Calculated properties

At the HSE06 level, a free-standing 2D crystal of LiO2Cl shows an a-axis lattice constant of 4.668 Å and a distance between the outermost atomic planes of 3.772 Å.

At the PET-MAD-S 1.6 (machine-learned potential) level, HfTi2Mo9 (Immm) shows a mean atomic volume of 16.2 Å³/atom.

At the r2SCAN level, the (100) surface of SrTaIr (P4/nmm) (11.3 Å film) shows a γ_surf of 1.47 J m⁻².

According to r2SCAN+D3(BJ)-ATM, zinc on the mercury site in Cu2HgO4 (I4_1/a) (1 in 4) has a calculated maximum bandgap in the neighbourhood of the Fermi energy of 0.472 eV and a calculated gap between the highest occupied and lowest unoccupied levels of 0.472 eV.

According to r2SCAN+rVV10, bismuth on the tin site (4-fold site) in Ca2Rh4GaSn3 (C222) (1 in 9) has a density of electronic states g(E) within roughly 0.4 eV on either side of the Fermi level of 0.464 states/eV per atom.

At the LDA level, gallium on the aluminum site (next to 3 Ag, 5 Al and 5 Cu) in AgCu2Al5 (Cm) (1 in 15) shows a density of electronic states g(E) within roughly 0.4 eV on either side of the Fermi level of 0.287 states/eV per atom.

According to OFR2, a neutral magnesium-site vacancy (site 3 of 4) in Mg3Y2 (P4/mmm) (40-atom cell, Y-rich) (remark: doubtful: it includes the strain energy of another functional's geometry) has an E_f of 1.18 eV.

At the r2SCAN level, ScCu5Ga6Si (P1) (far pair) shows a density of electronic states g(E) within roughly 0.4 eV on either side of the Fermi level of 0.251 states/eV per atom.

At the PBEsol level, SrCuIn3 (I4mm) shows a density of electronic states g(E) within roughly 0.2 eV on either side of the Fermi level of 0.379 states/eV per atom, a Hill shear modulus of 26.65 GPa, a Young's modulus (Voigt–Reuss–Hill average) of 68.64 GPa, an elastic tensor component C11 of 86.98 GPa, an elastic tensor component C12 of 23.50 GPa and an elastic tensor component C13 of 46.89 GPa.

At the HISS level, a thin (110)-oriented layer of Zr2PdAl (about 11 Å thick, with Ga for the outermost Al) shows a density of electronic states g(E) within roughly 0.2 eV on either side of the Fermi level of 0.468 states/eV per atom.

According to PBEsol, a neutral tellurium-on-selenium antisite in a sheet of Te2As2Se (60-atom cell) has an ionization potential (IP) of 4.86 eV.

At the PBEsol+DMFT level, the (111) surface of L12 MnPd3 (Pm-3m) (11.1 Å film) shows a long-time d-shell moment in the paramagnet (maximum over sites) of 4.190 μ_B and a maximum instantaneous local moment of a d shell of 4.255 μ_B.

At the HISS level, a free-standing 2D crystal of In2Ga2Se5Te (Cm) (1 layer) shows a calculated minimum direct energy gap of 1.463 eV.

According to DD-r2SCANH, In2PAs (P3m1) has a calculated maximum bandgap in the neighbourhood of the Fermi energy of 0.876 eV and a calculated gap between the highest occupied and lowest unoccupied levels of 0.876 eV.

According to PBEsol, a (110) film of SrFeN2 (about 9 Å thick (on the ordered crystal's own axes), with P for the outermost N) has an electron work function of 3.26 eV.

According to SG4, Ge substituting for Sn in Cu2Sn (P4/nmm) (1 in 8) (remark: doubtful: it includes the strain energy of another functional's geometry) has a substitution energy E_sub of 0.34 eV.

At the vdW-DF-cx level, BaNiO3 (P63mc) shows a calculated maximum bandgap in the neighbourhood of the Fermi energy of 1.043 eV and a calculated gap between the highest occupied and lowest unoccupied levels of 1.043 eV.

At the PBEsol level, a (10-10) slab of HfOsAs (P-62m) (11.3 Å film) (remark: doubtful: the cells may differ in a second way, such as a distortion that only some of them made, so their differences needn't come from the stated change) shows an average nearest-neighbor distance ⟨d_NN⟩ of 2.559 Å.

According to HSE06, a (0 1 0) slab of BeZnS2 (Cm) (3.6 Å film) has an ionization potential (IP) of 7.14 eV.

At the HSE06 level, Hf3Ta2NbC6 (P3m1) shows a density of electronic states g(E) within roughly 0.4 eV on either side of the Fermi level of 0.203 states/eV per atom.

At the PBEsol level, a (110) film of TaRh2Al (about 10 Å thick) shows a density of electronic states g(E) within roughly 0.2 eV on either side of the Fermi level of 0.684 states/eV per atom.

According to PET-OMat-S (machine-learned potential), niobium on the iron site in iron distannide (I4/mcm) (1 in 8) (remark: not the ground state) has a substitution energy E_sub of -0.07 eV.

According to r2SCAN, a neutral platinum-site vacancy (next to 3 Co, 7 Ni and 2 Pt) in Co2Pt3Ni4 (C2/m) (36-atom cell, from the pure elements) (remark: doubtful: it includes the strain energy of another functional's geometry) has an E_f of 1.83 eV.

At the PBEsol level, a (0 0 1) slab of CaAuZn2 (Cmcm) (10.2 Å film) shows an electron work function of 3.91 eV.